Relaxed structures from a DFT study of Al(C2H5) adsorbed on Al-terminated NiAl(100)

They can include metastable forms and reference structures, such as a clean host or a free molecule. Learned potentials proposed many of the starting structures, and made any amorphous part.

A slab (Al49C2H5Ni36), relaxed in rev-vdW-DF2 with the first 48 atoms held:
92
Lattice="10.3862 0 0 -3.9947 9.5872 0 0 0 27.5" pbc="T T F"
Al 1.997 0.4 6
Al 5.992 1.198 6
Al -0.399 1.997 6
Al 3.595 2.796 6
Al 7.59 3.595 6
Al 1.198 4.394 6
Al 5.193 5.193 6
Al -1.198 5.992 6
Al 2.796 6.791 6
Al 6.791 7.59 6
Al 0.399 8.389 6
Al 4.394 9.188 6
Ni 0 0 7.44
Ni 3.995 0.799 7.44
Ni 7.989 1.598 7.44
Ni 1.598 2.397 7.44
Ni 5.593 3.196 7.44
Ni -0.799 3.995 7.44
Ni 3.196 4.794 7.44
Ni 7.19 5.593 7.44
Ni 0.799 6.392 7.44
Ni 4.794 7.19 7.44
Ni -1.598 7.989 7.44
Ni 2.397 8.788 7.44
Al 1.997 0.4 8.881
Al 5.992 1.198 8.881
Al -0.399 1.997 8.881
Al 3.595 2.796 8.881
Al 7.59 3.595 8.881
Al 1.198 4.394 8.881
Al 5.193 5.193 8.881
Al -1.198 5.992 8.881
Al 2.796 6.791 8.881
Al 6.791 7.59 8.881
Al 0.399 8.389 8.881
Al 4.394 9.188 8.881
Ni 0 0 10.321
Ni 3.995 0.799 10.321
Ni 7.989 1.598 10.321
Ni 1.598 2.397 10.321
Ni 5.593 3.196 10.321
Ni -0.799 3.995 10.321
Ni 3.196 4.794 10.321
Ni 7.19 5.593 10.321
Ni 0.799 6.392 10.321
Ni 4.794 7.19 10.321
Ni -1.598 7.989 10.321
Ni 2.397 8.788 10.321
Al 1.966 0.405 11.768
Al 6.022 1.192 11.768
Al -0.423 1.996 11.797
Al 3.578 2.822 11.768
Al 7.587 3.577 11.765
Al 1.19 4.418 11.797
Al 5.177 5.184 11.765
Al -1.183 6.003 11.767
Al 2.804 6.768 11.797
Al 6.795 7.609 11.767
Al 0.417 8.362 11.768
Al 4.419 9.189 11.797
Ni 3.993 0.797 13.03
Ni 1.599 2.396 13.211
Ni 5.573 3.166 13.184
Ni -0.862 4.037 13.232
Ni 7.189 5.591 13.181
Ni 4.856 7.149 13.232
Ni -1.575 8.025 13.192
Ni 2.397 8.789 13.21
Ni 0.047 0.028 13.357
Ni 7.945 1.571 13.351
Ni 3.187 4.742 13.351
Ni 0.806 6.445 13.357
Al -0.4 2.051 14.627
Al 7.538 3.609 14.613
Al 1.15 4.373 14.627
Al 5.226 5.151 14.613
Al -1.233 6.033 14.613
Al 2.846 6.811 14.627
Al 6.842 7.574 14.613
Al 4.394 9.135 14.627
Al 2.074 0.42 14.719
Al 5.916 1.182 14.709
Al 3.61 2.721 14.71
Al 0.39 8.468 14.717
Al 3.996 0.802 16.549
C 4.123 0.959 18.528
H 6.053 2.001 18.585
H 4.655 3.087 18.596
H 4.496 0 18.926
H 3.103 1.086 18.93
C 5.027 2.119 18.969
H 5.095 2.195 20.066

A slab (Al49C2H5Ni36), relaxed in rev-vdW-DF2 with the first 48 atoms held:
92
Lattice="10.3862 0 0 -3.9947 9.5872 0 0 0 27.5" pbc="T T F"
Al 1.997 0.4 6
Al 5.992 1.198 6
Al -0.399 1.997 6
Al 3.595 2.796 6
Al 7.59 3.595 6
Al 1.198 4.394 6
Al 5.193 5.193 6
Al -1.198 5.992 6
Al 2.796 6.791 6
Al 6.791 7.59 6
Al 0.399 8.389 6
Al 4.394 9.188 6
Ni 0 0 7.44
Ni 3.995 0.799 7.44
Ni 7.989 1.598 7.44
Ni 1.598 2.397 7.44
Ni 5.593 3.196 7.44
Ni -0.799 3.995 7.44
Ni 3.196 4.794 7.44
Ni 7.19 5.593 7.44
Ni 0.799 6.392 7.44
Ni 4.794 7.19 7.44
Ni -1.598 7.989 7.44
Ni 2.397 8.788 7.44
Al 1.997 0.4 8.881
Al 5.992 1.198 8.881
Al -0.399 1.997 8.881
Al 3.595 2.796 8.881
Al 7.59 3.595 8.881
Al 1.198 4.394 8.881
Al 5.193 5.193 8.881
Al -1.198 5.992 8.881
Al 2.796 6.791 8.881
Al 6.791 7.59 8.881
Al 0.399 8.389 8.881
Al 4.394 9.188 8.881
Ni 0 0 10.321
Ni 3.995 0.799 10.321
Ni 7.989 1.598 10.321
Ni 1.598 2.397 10.321
Ni 5.593 3.196 10.321
Ni -0.799 3.995 10.321
Ni 3.196 4.794 10.321
Ni 7.19 5.593 10.321
Ni 0.799 6.392 10.321
Ni 4.794 7.19 10.321
Ni -1.598 7.989 10.321
Ni 2.397 8.788 10.321
Al 1.994 0.381 11.766
Al 5.984 1.223 11.796
Al -0.415 1.987 11.765
Al 3.611 2.807 11.767
Al 7.598 3.573 11.797
Al 1.203 4.412 11.766
Al 5.21 5.166 11.768
Al -1.175 5.994 11.797
Al 2.766 6.797 11.768
Al 6.822 7.584 11.767
Al 0.374 8.387 11.796
Al 4.377 9.213 11.768
Ni 4.796 7.188 13.031
Ni 3.933 0.841 13.233
Ni 1.599 2.396 13.18
Ni -0.735 3.953 13.231
Ni 3.218 4.827 13.191
Ni 7.187 5.595 13.213
Ni 2.394 8.79 13.207
Ni 6.371 9.555 13.187
Ni 7.982 1.546 13.353
Ni 5.601 3.25 13.357
Ni 0.843 6.418 13.353
Ni -1.644 7.961 13.356
Al 1.946 0.415 14.613
Al 5.944 1.178 14.627
Al -0.365 1.956 14.613
Al 3.561 2.837 14.613
Al 7.641 3.616 14.627
Al 1.25 4.379 14.612
Al -1.199 5.938 14.627
Al 0.4 8.441 14.627
Al 5.18 5.27 14.719
Al 2.87 6.813 14.712
Al 6.713 7.574 14.715
Al 4.405 9.11 14.709
Al 4.792 7.19 16.55
C 4.673 7.326 18.531
H 2.652 8.175 18.624
H 3.937 9.391 18.616
H 4.399 6.333 18.927
H 5.681 7.547 18.921
C 3.668 8.391 18.991
H 3.611 8.457 20.09

A slab (Al49C2H5Ni36), relaxed in rev-vdW-DF2 with the first 48 atoms held:
92
Lattice="10.3862 0 0 -3.9947 9.5872 0 0 0 27.5" pbc="T T F"
Al 1.997 0.4 6
Al 5.992 1.198 6
Al -0.399 1.997 6
Al 3.595 2.796 6
Al 7.59 3.595 6
Al 1.198 4.394 6
Al 5.193 5.193 6
Al -1.198 5.992 6
Al 2.796 6.791 6
Al 6.791 7.59 6
Al 0.399 8.389 6
Al 4.394 9.188 6
Ni 0 0 7.44
Ni 3.995 0.799 7.44
Ni 7.989 1.598 7.44
Ni 1.598 2.397 7.44
Ni 5.593 3.196 7.44
Ni -0.799 3.995 7.44
Ni 3.196 4.794 7.44
Ni 7.19 5.593 7.44
Ni 0.799 6.392 7.44
Ni 4.794 7.19 7.44
Ni -1.598 7.989 7.44
Ni 2.397 8.788 7.44
Al 1.997 0.4 8.881
Al 5.992 1.198 8.881
Al -0.399 1.997 8.881
Al 3.595 2.796 8.881
Al 7.59 3.595 8.881
Al 1.198 4.394 8.881
Al 5.193 5.193 8.881
Al -1.198 5.992 8.881
Al 2.796 6.791 8.881
Al 6.791 7.59 8.881
Al 0.399 8.389 8.881
Al 4.394 9.188 8.881
Ni 0 0 10.321
Ni 3.995 0.799 10.321
Ni 7.989 1.598 10.321
Ni 1.598 2.397 10.321
Ni 5.593 3.196 10.321
Ni -0.799 3.995 10.321
Ni 3.196 4.794 10.321
Ni 7.19 5.593 10.321
Ni 0.799 6.392 10.321
Ni 4.794 7.19 10.321
Ni -1.598 7.989 10.321
Ni 2.397 8.788 10.321
Al 1.989 0.423 11.797
Al 5.976 1.188 11.765
Al -0.384 2.008 11.767
Al 3.603 2.773 11.797
Al 7.594 3.614 11.767
Al 1.216 4.367 11.768
Al 5.218 5.194 11.797
Al -1.23 5.998 11.768
Al 2.826 6.785 11.768
Al 6.767 7.588 11.797
Al 0.382 8.414 11.768
Al 4.391 9.169 11.765
Ni 0.797 6.389 13.031
Ni 10.323 0.042 13.232
Ni 7.988 1.597 13.181
Ni 5.655 3.154 13.231
Ni -0.776 4.029 13.191
Ni 3.195 4.794 13.211
Ni -1.597 7.989 13.211
Ni 2.377 8.758 13.186
Ni 3.986 0.747 13.352
Ni 1.606 2.45 13.356
Ni 7.237 5.62 13.356
Ni 4.749 7.163 13.352
Al 1.949 0.379 14.627
Al 6.025 1.156 14.613
Al -0.434 2.038 14.613
Al 3.645 2.817 14.627
Al 7.641 3.579 14.612
Al 5.193 5.14 14.627
Al 6.791 7.644 14.627
Al 4.343 9.202 14.613
Al 1.187 4.472 14.716
Al -1.123 6.012 14.717
Al 2.72 6.774 14.711
Al 0.414 8.312 14.711
Al 0.799 6.392 16.55
C 0.899 6.531 18.532
H 2.791 7.638 18.635
H 1.358 8.675 18.633
H 1.301 5.58 18.923
H -0.13 6.615 18.922
C 1.755 7.716 19.001
H 1.801 7.782 20.101

A slab (Al49C2H5Ni36), relaxed in rev-vdW-DF2 with the first 48 atoms held:
92
Lattice="10.3862 0 0 -3.9947 9.5872 0 0 0 27.5" pbc="T T F"
Al 1.997 0.4 6
Al 5.992 1.198 6
Al -0.399 1.997 6
Al 3.595 2.796 6
Al 7.59 3.595 6
Al 1.198 4.394 6
Al 5.193 5.193 6
Al -1.198 5.992 6
Al 2.796 6.791 6
Al 6.791 7.59 6
Al 0.399 8.389 6
Al 4.394 9.188 6
Ni 0 0 7.44
Ni 3.995 0.799 7.44
Ni 7.989 1.598 7.44
Ni 1.598 2.397 7.44
Ni 5.593 3.196 7.44
Ni -0.799 3.995 7.44
Ni 3.196 4.794 7.44
Ni 7.19 5.593 7.44
Ni 0.799 6.392 7.44
Ni 4.794 7.19 7.44
Ni -1.598 7.989 7.44
Ni 2.397 8.788 7.44
Al 1.997 0.4 8.881
Al 5.992 1.198 8.881
Al -0.399 1.997 8.881
Al 3.595 2.796 8.881
Al 7.59 3.595 8.881
Al 1.198 4.394 8.881
Al 5.193 5.193 8.881
Al -1.198 5.992 8.881
Al 2.796 6.791 8.881
Al 6.791 7.59 8.881
Al 0.399 8.389 8.881
Al 4.394 9.188 8.881
Ni 0 0 10.321
Ni 3.995 0.799 10.321
Ni 7.989 1.598 10.321
Ni 1.598 2.397 10.321
Ni 5.593 3.196 10.321
Ni -0.799 3.995 10.321
Ni 3.196 4.794 10.321
Ni 7.19 5.593 10.321
Ni 0.799 6.392 10.321
Ni 4.794 7.19 10.321
Ni -1.598 7.989 10.321
Ni 2.397 8.788 10.321
Al 2.013 0.409 11.766
Al 6 1.176 11.797
Al -0.396 2.015 11.765
Al 3.613 2.77 11.767
Al 7.613 3.597 11.797
Al 1.168 4.4 11.768
Al 5.225 5.188 11.768
Al -1.224 5.99 11.796
Al 2.779 6.817 11.768
Al 6.787 7.571 11.767
Al 0.391 8.414 11.796
Al 4.379 9.177 11.766
Ni 3.199 4.793 13.03
Ni 0.001 -0.001 13.18
Ni 8.053 1.555 13.23
Ni 1.619 2.429 13.187
Ni 5.589 3.199 13.214
Ni 0.796 6.393 13.207
Ni 4.771 7.157 13.19
Ni -1.66 8.03 13.233
Ni 4.003 0.853 13.356
Ni -0.754 4.021 13.353
Ni 7.144 5.564 13.357
Ni 2.389 8.737 13.352
Al 1.963 0.441 14.613
Al 6.042 1.22 14.627
Al -0.348 1.982 14.613
Al 7.59 3.54 14.627
Al -1.198 6.044 14.627
Al 6.74 7.606 14.613
Al 0.352 8.369 14.627
Al 4.428 9.146 14.612
Al 3.58 2.875 14.716
Al 1.274 4.414 14.709
Al 5.116 5.176 14.719
Al 2.805 6.715 14.711
Al 3.194 4.797 16.55
C 3.025 4.869 18.53
H 0.832 4.837 18.612
H 1.522 6.466 18.614
H 3.17 3.849 18.925
H 3.858 5.475 18.924
C 1.675 5.44 18.986
H 1.591 5.474 20.085
